| Compound | Symmetry | System | Theory | Remark | Result |
|---|---|---|---|---|---|
| Li2Se2SbPS2 | Pm | on the lattice of Li2Se2AsPS2 | WC | - | density of states within about 0.4 eV of the Fermi level 0.065 states/eV per atom |
| orthorhombic Ag3PtCu2Al10 | No. 38 | - | DFT-PBEsol | - | density of states within about 0.4 eV of the Fermi level 0.370 states/eV per atom |
| orthorhombic NbIr | No. 51 | - | WC | - | density of states within about 0.4 eV of the Fermi level 0.866 states/eV per atom |
| Hf2Nb2WC5 | R3m | - | DFT-PBEsol | - | density of states within about 0.4 eV of the Fermi level 0.292 states/eV per atom |
| tetragonal Mn3Si4 | No. 139 | ferromagnetic | DFT (LDA) | - | density of states within about 0.4 eV of the Fermi level 0.643 states/eV per atom |
| tetragonal MgNb2Pt9 | No. 123 | - | DFT-HSE06 | - | density of states within about 0.4 eV of the Fermi level 0.282 states/eV per atom |
| hexagonal CePd2Zn3 | No. 191 | in the CeFe2Zn3 lattice | DFT-PBEsol | - | density of states within about 0.4 eV of the Fermi level 1.649 states/eV per atom; largest spin moment on one atom 0.000 μB |
| TaPt3Se8 | C2/m | at 6 GPa | mBEEF | - | density of states within about 0.4 eV of the Fermi level 0.305 states/eV per atom |
| monoclinic GaB5N3Sb3 | No. 8 | - | DFT-PBEsol | - | density of states within about 0.4 eV of the Fermi level 0.163 states/eV per atom |
| monoclinic MnNi2 | No. 12 | +0.75% uniaxial strain parallel to [010] | DFT-r2SCAN | - | density of states within about 0.4 eV of the Fermi level 1.003 states/eV per atom; largest spin moment on one atom 3.637 μB |
| ScV2B6 | P6/mmm | P6/mmm order with 42% unlike pairs | DFT-r2SCAN | - | density of states within about 0.4 eV of the Fermi level 0.290 states/eV per atom; energy relative to the P6/mmm order with 50% unlike pairs -17.71 meV/atom |
| monoclinic CuGeSiP3 | No. 8 | ordered, space group Cm, 57% unlike pairs | DFT-r2SCAN | - | density of states within about 0.4 eV of the Fermi level 0.168 states/eV per atom; energy relative to the Cm order with 71% unlike pairs 51.83 meV/atom |
| hexagonal Ti5Pb3 | No. 193 | - | DFT (LDA) | - | density of states within about 0.4 eV of the Fermi level 1.074 states/eV per atom |
| orthorhombic Au2SnSb | No. 74 | - | DFT (LDA) | doubtful: the k-mesh, or the interpolation on it, may be too coarse | density of states within about 0.4 eV of the Fermi level 0.434 states/eV per atom |
| monoclinic Ba3Sr3SnPb2Ge3 | No. 5 | - | DFT-HSE06 | - | density of states within about 0.4 eV of the Fermi level 0.309 states/eV per atom |
| hexagonal TaIr3Al2 | No. 194 | - | LDA (VWN) | - | density of states within about 0.4 eV of the Fermi level 0.416 states/eV per atom |
| orthorhombic SrCaCuO2F2 | No. 63 | in the SrPbCuO2F2 lattice | DFT-PBEsol | - | density of states within about 0.4 eV of the Fermi level 0.123 states/eV per atom; shear modulus (Hill average) 39.58 GPa; Young's modulus (Hill average) 99.51 GPa; Poisson's ratio (Hill average) 0.257; longitudinal speed of sound in a polycrystal 5.324 km/s; transverse speed of sound in a polycrystal 3.045 km/s |
| monoclinic Mg3Hg3Se5Te | No. 12 | - | DFT-PBEsol | - | density of states within about 0.4 eV of the Fermi level 0.249 states/eV per atom |
| tetragonal ScNi2Si3 | No. 139 | +1% uniaxial strain parallel to [100] | N12 | - | density of states within about 0.4 eV of the Fermi level 0.484 states/eV per atom; energy relative to the unstrained cell 0.769 meV/atom; uniaxial stress, positive in tension 1.825 GPa |
| trigonal Y3As2Bi | No. 164 | ordered, space group P-3m1, 33% unlike pairs | MS-PBEl | - | density of states within about 0.4 eV of the Fermi level 0.189 states/eV per atom |
| orthorhombic Pd5Ag2Cu2Sn3 | No. 44 | uniaxial strain ∥ [001]: +2.4%, transverse dimensions constant | DFT-r2SCAN | - | density of states within about 0.4 eV of the Fermi level 0.358 states/eV per atom; energy relative to the unstrained cell 3.473 meV/atom; uniaxial stress, positive in tension 2.756 GPa |
| orthorhombic Cu2CdSiTe4 | No. 39 | - | DFT-PBEsol | - | density of states within about 0.4 eV of the Fermi level 0.258 states/eV per atom; shear modulus (Hill average) 17.45 GPa; Young's modulus (Hill average) 47.14 GPa; Poisson's ratio (Hill average) 0.350; longitudinal speed of sound in a polycrystal 3.594 km/s; transverse speed of sound in a polycrystal 1.724 km/s |
| trigonal In4B2N5As | No. 156 | - | r2SCAN+rVV10 | - | density of states within about 0.4 eV of the Fermi level 0.163 states/eV per atom |
| trigonal ordered Hf0.5Ti1.5Sn | No. 156 | - | DFT-PBEsol | - | density of states within about 0.4 eV of the Fermi level 0.857 states/eV per atom; energy relative to the P-6m2 order -39.58 meV/atom |